First-principles data

Within GGA-PBEsol, Zn2HgMgS4 (space group P3m1, No. 156) (remark: doubtful: two programs disagree under PBEsol) is found to have a lattice thermal conductivity κ_L along c at 300 K of 1.370 W m-1 K-1.
BeCsP (space group P6_3/mmc, No. 194) was studied in r²SCAN (remark: doubtful: two programs disagree under PBEsol), where its lattice thermal conductivity κ_L along c at 300 K equals 4.540 W m-1 K-1.